Simulation summary

With optB88-vdW//rev-vdW-DF2, we obtain for the reaction Mo(CH2CHCH2)Cp(CO)2* → Mo(cyclo[CCHCHCHCH])(CH2CHCH2)(CO)2* + H* on Mo(111) (remark: this method puts whole depositions too far uphill) a reaction energy with each species adsorbed separately of -0.13 eV. With BEEF-vdW + harmonic transition-state theory on rescaled rev-vdW-DF2 geometries and vibrations, we obtain for inward hopping of S at the Pd (111) facet (1.7 S atoms/nm², from its most stable site up to 2.15 Å deep to that 2.15 to 4.3 Å deep) (remark: not checked against measurements; a host atom moved far off its site; the saddle leads to a state with a displaced host atom) a log10 of the rate coefficient in 1/s at 200 °C of -1.8, a log10 of the rate coefficient in 1/s at 300 °C of 0.7 and a log10 of the rate coefficient in 1/s at 400 °C of 2.5. Calculations on 4H-SiC (P63mc) doped with 7.6×10²⁰ cm⁻³ Pb (1.56% of the C sublattice) (periodic array of neutral dopants, site beside 4 Si (hexagonal), at the undoped r2SCAN lattice, site symmetry 3m, no spin-orbit coupling) with TASK on r2SCAN geometries (remark: not checked against measurements; another form is close in energy, and other methods may prefer it) yield a ΔEC on doping, lowest sublevel of the split edge of -0.255 eV, a CB-edge spectral weight in the lowest split level of 26 %, a shift with doping of the next-to-lowest level of the split conduction band minimum (CBM) of 0.049 eV and a spectral weight of the second-lowest level of the split conduction band edge of 69 %. Calculations on diffusion of the Pd_Co-V_Co complex in alpha-Co (path: the lowest for long-range travel) with PBEsol yield an activation energy for migration of 1.05 eV. With LAK on r2SCAN geometries, we obtain for a Ga atom (bonded to 4 O; to 5 O without the defect; 2.59 Å from the defect) at an O vacancy (charge 0; the missing O was bonded to 3 Ga; nearest metals Ga at 1.9 Å, Ga at 2.2 Å, Ga at 2.4 Å, Ga at 2.6 Å and Ga at 3.9 Å) in amorphous In-Ga oxide (In:Ga = 1:5) (remark: such values missed their lab check; a learned potential made the glass; the sign means little, as η is near 1) a C_Q(⁷¹Ga) of 23.2 MHz. With HSE06 on r2SCAN geometries, we obtain for InAs (F-43m) with Hg on 3.12% of the In sites (5.6×10²⁰ cm⁻³) (periodic array of neutral dopants, at the undoped r2SCAN+rVV10 lattice, no spin-orbit coupling) (remark: not checked against measurements) an EV(doped) − EV(undoped) with the host cores aligned of 0.116 eV, a spectral weight retained by the valence band edge of 95 %, a Hg share of the VB edge of 3.0 %, a dopant-induced CB edge shift (host-core reference) of 0.036 eV, an unfolded spectral weight of the conduction band minimum of 100 % and a CBM weight on Hg of 1.4 %. Calculations on the gas-phase TaH3(CH3O)2 + SiH4 ligand-exchange product complex before dissociation into TaH4(CH3O) and SiH3OCH3 (singlet) with ωB97M-V//ωB97X-D3(BJ) (remark: not checked against measurements) yield an enthalpy relative to the separated reactants at 298 K of 40.0 kJ mol⁻¹. Calculations on In substituting for Sn next to In substituting for Sn in rutile SnO2 (charge +1, spin 3/2, about C1 symmetry, nucleus: In with 6 O at 2.07 to 2.30 Å, part of the defect, 2.29 Å from the atom with the most spin) with DD-PBE0 on HSE06 geometries (remark: a lower, rearranged state exists; a state with opposed spins is lower; the ground state is unsure; the isotropic part lacks core polarization) yield a ¹¹⁵In isotropic hyperfine constant of -33.2 MHz and an axial hyperfine parameter b for indium-115 (with A∥ = a + 2b) of -0.71 MHz. With PBEsol on HSE06 geometries, we obtain for C substituting for N next to a Si antisite on the N site in beta-Si3N4 (charge -1, spin 1/2, on the N site with 3 Si at a mean 1.73 Å and the N site with 3 Si at a mean 1.73 Å, about C1 symmetry, nucleus: Si with 3 N at 1.73 to 1.76 Å and 1 Si at 2.11 Å, with the most spin) (remark: this charge is never the stable one) a N↑ − N↓ in the atom's Voronoi cell of 0.176 electrons. Calculations on the SiH2Cl2/CoSi(100) adsorption system (Co/Si-terminated, 3.4 CO/nm² preadsorbed) (1.17 nm² cell) with r2SCAN+rVV10//rev-vdW-DF2 (remark: the same calculation in rev-vdW-DF2 missed its lab check on clean surfaces; the slab's lower magnetic state isn't used) yield an adsorption energy E_ads (negative = bound) of -1.98 eV. Calculations on Co/Si-terminated CoSi2(110): SiI3OC(CH3)(CHC(CH3)(O))* -> acac* + SiI3* (acac: acetylacetonate) with RPBE//rev-vdW-DF2 (remark: not checked against measurements; a lower, chelated state may have been missed) yield a reaction energy with each species adsorbed separately of -1.22 eV. With HISS, we obtain for F substituting for O in wurtzite BeO (net spin 0 μB at charge -1 and 1 μB at charge -2) (remark: one charge is never the lowest (negative U); such barriers missed their lab check, and real ones can be far lower) an Eb,n (classical, CC diagram, q = -1 before capture) of 0.22 eV and a ΔEb for e⁻ capture (Marcus), initial charge state -1 of 0.20 eV. With r2SCAN-D4/SMD//B3LYP-D4, we obtain for the cleavage of the Zr–O bond by H3PO4 in water for the Zr(OH)F2-OZr(OH)3 cluster model of ZrO2 (3 further explicit waters, etchant at 1 mol/L, a path on which the metal first binds the new group) (remark: this method missed its lab check; the change with temperature is unreliable; the metal has fewer neighbors than in many solids, so may react far more easily than its film; the metal may hold too few waters; ωB97M-V's barriers on metals are below measured ones; forms with a further bridge, which can be much lower, were left out) a log10 of the per-bond transition state theory rate in s⁻¹ at 80 °C in 1 M etchant of 5.3 and a log10 of the per-bond transition state theory rate in s⁻¹ at 160 °C in 1 M etchant of 6.6. With HSE06 ΔSCF on r2SCAN+rVV10 geometries, we obtain for a surface O atom (bonded to H and Si, and to Hf of the adsorbate; donating an H bond to O; 2.7 Å below the adsorbate-free surface's top heavy atom; one of 2 alike) beside intact adsorbed HfBr4 on amorphous SiO2 slab with 2.1 –OSiMe3/nm² and 2.1 OH/nm² on its surface (coverage 0.69 per nm²) (remark: its lab check passed, but had no case like this; one small patch, and a learned potential made the glass; the surface is metastable, as it has a lower form) a BE(O 1s) relative to E_vac of the surface prior to adsorption (single-line experimental calibration) of 538.12 eV and an oxygen 1s core-electron binding energy shift (ΔCEBE) from the same level in the substrate of 0.58 eV. Calculations on vacancy-mediated migration of Pd in IrO2 in P42/mnm (on Ir's site, paired with a vacancy of Ir) with r²SCAN (remark: a structure wasn't relaxed in its final electronic state) yield a net Bader charge of the Pd atom in the transition state of 1.44 e, a Pd magnetic moment at the saddle point of 0 μB, a relaxation volume at the saddle point of 2.0 Å3 and a minimum Pd-O distance at the transition state of 1.96 Å. With LAK on r2SCAN geometries, we obtain for an O atom (bonded to 2 Ga and 1 Zn; 2.80 Å from the defect) at an O vacancy holding one H (charge -1; as H on metal; the missing O was bonded to 2 In, 1 Ga and 1 Zn; nearest metals Zn at 1.9 Å, In at 2.3 Å, In at 2.3 Å, Ga at 2.5 Å and In at 3.4 Å) in amorphous multicomponent oxide with In, Ga and Zn cations in a mole ratio of 1:2:1 (remark: such values missed their lab check; a learned potential made the glass; it may ionize in a larger cell; metals trap two of the electrons, and in HSE06 such forms are almost never as stable as charge +1) a C_Q(¹⁷O) of 5.71 MHz. Calculations on the reaction Nb-O + HF → Nb-F + H-O of one molecule with one Nb-O bond in non-crystalline Nb2O5 (at one 2 Å bond picked as typical, with the attacked Nb bonded to 6 O, and the leaving O to 2 Nb at an angle of 163° to the bond) with transition-state theory on r2SCAN+rVV10 (remark: not checked against measurements; a learned potential made the glass; other bonds change too; may be several orders of magnitude too high; the search is unsure in glasses with a metal; includes the molecule's move from another atom, where it may react more easily; the attacked bond doesn't fully break; no tunnelling or back reaction) yield a log10 of the first-order rate constant in s⁻¹ at 25 °C for a molecule adjacent to the bond of -4.5. Calculations on N2O(ad) → NO(ad) + N(ad) on Cp/Ir(111) (Cp precoverage 1.9 × 10¹⁴ cm⁻²) (1.61 nm² cell) with optB88-vdW//rev-vdW-DF2 (remark: the same calculation in rev-vdW-DF2 missed its lab check on clean surfaces' barriers; the layer rearranges into a lower form than its reference; the layer has a lower arrangement that the search missed; the barrier may be too high, as the path starts above the reactants' lowest state; counts from the reactant's rearranged layer; the top may be too high, as its layer is in a higher form than the reactant's) yield a transition-state energy relative to the adsorbed reactant of 0.72 eV. Calculations on an O atom (bonded to 3 In and 1 Zn; 3.29 Å from the defect) at an O vacancy holding one H (charge +1; as H on metal; the missing O was bonded to 4 In; nearest metals In at 1.9 Å, In at 2.4 Å, In at 2.4 Å, In at 2.8 Å and Zn at 3.5 Å) in amorphous InZnO_x (In/Zn = 2/1) with HSE06 on r2SCAN geometries (remark: such values missed their lab check; a learned potential made the glass) yield a C_Q(¹⁷O) of 1.81 MHz. Calculations on the reaction of the F⁻ anion with Si(OSiH3)(OH)2–OSiH3 (model compound for SiO2) that cleaves the Si–O linkage in water (2 further explicit waters, etchant at 1 mol/L, associative path) with DLPNO-CCSD(T)/CBS//B3LYP-D4 plus ωB97M-V/SMD solvation (remark: this method missed its lab check; the change with temperature is unreliable) yield a log10 of the per-bond transition state theory rate in s⁻¹ at 80 °C in 1 M etchant of 3.2. With ωB97M-V//r2SCAN+rVV10, we obtain for the reaction O-H* + ZrCp(NMe2)3 → O-Zr(C5H5)(NMe2)2* + HNMe2 (first ligand exchange) on hydroxylated α-Al2O3(0001), with 5.1 terminal OH and 5.1 bridging OH per nm² (1.37 nm² cell) (remark: not checked against measurements; other bonds change too) an E_rxn (separated products vs. separated reactants) of -1.43 eV, a product-complex energy relative to the separated reactants (products adsorbed, not yet desorbed) of -2.31 eV and a desorption energy of the gaseous product of 0.88 eV. With transition-state theory on r2SCAN+rVV10, we obtain for a lone aluminum adatom at a B step on Al(111) whose edge has tantalum in every second site (remark: this method missed its lab check on barriers; the added element's arrangement is assumed; only a scale, as the barrier is under 3 kT) a terrace hopping rate per path at 25 °C of 2.5e+12 s⁻¹, a terrace hopping rate per path at 100 °C of 2.5e+12 s⁻¹, a terrace hopping rate per path at 250 °C of 2.6e+12 s⁻¹ and a terrace hopping rate per path at 400 °C of 2.6e+12 s⁻¹. With rev-vdW-DF2, we obtain for CO2 adsorbed on the Al-terminated Ni2Al3(10-11) surface (remark: this method missed its lab check) an adsorption energy E_ads (negative = bound) of -1.88 eV and a formation energy taking H2O(g), CH4(g) and H2(g) as reference states of 0.10 eV. Calculations on the gas-phase ligand exchange Cu(iPr-amd) + SiH2Cl2 → CuCl + SiH2ClN(C(CH3)(NCH(CH3)2))(CH(CH3)2) (iPr-amd: N,N'-diisopropylacetamidinate) with ωB97M-V//ωB97X-D3(BJ) (remark: not checked against measurements) yield a Gibbs free energy of reaction at 400 °C and 1 bar of -40.3 kJ mol⁻¹.